{"compound": "carbon on the nitrogen site in an amorphous HfO2/amorphous SiO2 stack between TiN(001) electrodes with 1.7 excess oxygen atoms per nm²", "system": "in the electrode's outer plane at interface 1 (with the amorphous HfO2), at a site bonded to 5 Ti, 8.6×10¹³ per cm²", "method": "r2SCAN", "remark": "one site in one model; only its sign was checked against measurements", "shift of the electron barrier (positive if the effective work function rises) [eV]": -0.01}
{"compound": "Hf on Mo's site in a stack of monoclinic HfO2(010) between Mo(110) electrodes with 5.6 more O per nm²", "system": "at interface 1, in the electrode monolayer next to the oxide, with 9 Mo–defect and 2 O–defect bonds, 9.4×10¹³ cm⁻²", "method": "r2SCAN", "remark": "one site in one model; only its sign was checked against measurements", "shift of the electron barrier (positive if the effective work function rises) [eV]": 0.01}
{"compound": "C on O's site in a stack of amorphous HfO2 between TiN(001) electrodes", "system": "2.3 Å from the terminating plane of the electrode at interface 1, local bonding 2 Hf + 1 Ti, density per area 8.6×10¹³ cm⁻²", "method": "r2SCAN", "remark": "one site in one model; includes another atom's leaving its site; includes a wider rearrangement of the stack; another form of the defect shifts it differently; only its sign was checked against measurements", "shift of the electron barrier (positive if the effective work function rises) [eV]": 0.44}